r2SCANh run on MgZn11Mo12O48 [C2] finished: calculated band gap with SOC = 3.43 eV, crystallographic density D_x = 5.67 g cm⁻³, decomposition energy (negative if stable) = 3 meV per atom
r2SCANh run on Ba4CaSn11O16 [Pm, No. 6] finished: calculated band gap with SOC = 2.77 eV, crystallographic density D_x = 5.72 g cm⁻³, decomposition energy (negative if stable) = 99 meV per atom
r2SCANh run on Zn16Ti7GeO32 [C2, No. 5] finished: calculated band gap with SOC = 3.80 eV, crystallographic density D_x = 5.47 g cm⁻³, decomposition energy (negative if stable) = 9 meV per atom
HSEsol run on Zn15SnTa8N24 [P1, No. 1] finished: calculated band gap with SOC = 1.47 eV, crystallographic density D_x = 7.92 g cm⁻³, decomposition energy (negative if stable) = 57 meV per atom
HSE06 run on NiGe64 [R-3m] finished: calculated band gap with SOC = 0.41 eV
HSEsol run on LuAl31Sb16P16 [C2, No. 5] finished: calculated band gap with SOC = 1.64 eV, crystallographic density D_x = 3.69 g cm⁻³, decomposition energy (negative if stable) = 63 meV per atom
HSE06 run on ordered BaZr0.75Ti0.25O3 [P4/mmm, No. 123] finished: calculated band gap with SOC = 3.32 eV
HSE06 run on Mg32Nb15SbO72 [P3, No. 143] finished: calculated band gap with SOC = 5.27 eV
HSE06 run on Pm16CrSe7O48 [P-1, No. 2] (remark: 4f levels left out) finished: calculated band gap with SOC = 2.16 eV
HSE06 run on Al9As8N [P1, No. 1] finished: calculated band gap with SOC = 1.63 eV
HSE06 run on BaCa26(O2)27 [I4/mmm, No. 139] finished: calculated band gap with SOC = 4.94 eV
HSE06+D3 run on CdPd7Se16O40 [P-1] finished: calculated band gap with SOC = 3.03 eV, crystallographic density D_x = 4.97 g cm⁻³, decomposition energy (negative if stable) = 8 meV per atom
HSEsol run on Cu24Ta7PSe32 [P-43m, No. 215] finished: calculated band gap with SOC = 2.05 eV, crystallographic density D_x = 6.05 g cm⁻³, decomposition energy (negative if stable) = 18 meV per atom
r2SCAN+U run on Ni7SnGe12O32 [Cm, No. 8] finished: calculated band gap with SOC = 1.07 eV
r2SCANh run on KAg7B24O40 [P1, No. 1] finished: calculated band gap with SOC = 3.76 eV, crystallographic density D_x = 4.20 g cm⁻³, decomposition energy (negative if stable) = 14 meV per atom
r2SCANh run on Cu8Ga7AsO16 [C2/m, No. 12] finished: calculated band gap with SOC = 2.53 eV, crystallographic density D_x = 6.20 g cm⁻³, decomposition energy (negative if stable) = 68 meV per atom
r2SCANh run on HfCd8Sn3Ge4P16 [I-4] finished: calculated band gap with SOC = 1.78 eV, crystallographic density D_x = 4.83 g cm⁻³, decomposition energy (negative if stable) = 44 meV per atom
r2SCANh run on ordered Ba0.875Sr0.125CaLaBiO6 [F222, No. 22] finished: calculated band gap with SOC = 3.80 eV, crystallographic density D_x = 6.66 g cm⁻³, decomposition energy (negative if stable) = 21 meV per atom
r2SCANh run on Mg14HgFeSi8O32 [P-1, No. 2] finished: calculated band gap with SOC = 2.55 eV, crystallographic density D_x = 3.77 g cm⁻³, decomposition energy (negative if stable) = 44 meV per atom
HSE06 run on Lu15YV16O64 [I-4m2] finished: calculated band gap with SOC = 4.48 eV
r2SCANh run on Zn8Ti7SnN16 [P1, No. 1] finished: calculated band gap with SOC = 3.58 eV, crystallographic density D_x = 5.15 g cm⁻³, decomposition energy (negative if stable) = 5 meV per atom
r2SCAN's bands with HSE06+D3's correction to the gap (with spin-orbit coupling) run on SnS [Pnma], temperature: 300, carriers: holes, doping: 19 finished: calculated band gap with SOC = 0.90 eV [observed: band gap 1.1 eV (orthorhombic, approximate)]
HSE06 run on BaCa17Ga18Se18S27 [P3m1, No. 156] finished: calculated band gap with SOC = 1.77 eV
HSE06 run on InSn16(BF4)7F28 [Cm, No. 8] finished: calculated band gap with SOC = 4.65 eV
HSEsol run on ordered Cs0.125Rb0.875Na2SbSe4 [I-42m, No. 121] finished: calculated band gap with SOC = 2.51 eV, crystallographic density D_x = 3.78 g cm⁻³, decomposition energy (negative if stable) = 0 meV per atom
HSE06 run on Ba24Cr7O44(SeO4) [Cm, No. 8] finished: calculated band gap with SOC = 1.87 eV
r2SCANh run on BaMg40Zn7N32 [Imm2, No. 44] finished: calculated band gap with SOC = 1.58 eV, crystallographic density D_x = 3.37 g cm⁻³, decomposition energy (negative if stable) = 156 meV per atom
r2SCANh run on Sr8Bi11PO38 [P2, No. 3] finished: calculated band gap with SOC = 1.47 eV, crystallographic density D_x = 6.87 g cm⁻³, decomposition energy (negative if stable) = 131 meV per atom
r2SCANh run on La12Bi3PaO28 [C2/m, No. 12] finished: calculated band gap with SOC = 2.99 eV, crystallographic density D_x = 7.01 g cm⁻³, decomposition energy (negative if stable) = 2 meV per atom
HSE06+D3 run on Mg7In8SnSe16S4 [P3m1, No. 156] finished: calculated band gap with SOC = 0.30 eV, crystallographic density D_x = 4.94 g cm⁻³, decomposition energy (negative if stable) = 54 meV per atom
HSE06 run on SiTe8S7O32 [P1, No. 1] finished: calculated band gap with SOC = 4.13 eV, crystallographic density D_x = 3.90 g cm⁻³, decomposition energy (negative if stable) = 149 meV per atom
HSE06 run on Ca7Hf12SnO32 [Cm, No. 8] finished: calculated band gap with SOC = 3.95 eV